DFT results

crystal	symmetry	system	method	lowest optical phonon frequency at Γ (imaginary shown as negative) [1/cm]
nickel disilicide (NiSi2)	Fm-3m	+2.4% uniaxial strain along [001]	MACE-MPA-0 (machine-learned potential)	248.9
ordered CdS0.5Se0.5	P4/mmm	-1.6% uniaxial strain along [001]	PBEsol+D3	34.12
ordered In0.5Ga0.5Sb	P3m1	-	PET-OMAD-S (machine-learned potential)	24.33
CoRu2Ta	P4/mmm	-	MACE-MPA-0 (machine-learned potential)	90.92
CuNiTi2	P2_1/m	-	LDA	120.4
KSc2AgS4	P2/m	-	PET-MAD-S 1.6 (machine-learned potential)	-36.89
ordered Cd0.5Hg0.5I2	P-4m2	-	PBE+D3	16.47
TlBiO3	Pbcm	on the lattice of TlVO3	SevenNet-l3i5 (machine-learned potential)	-148.6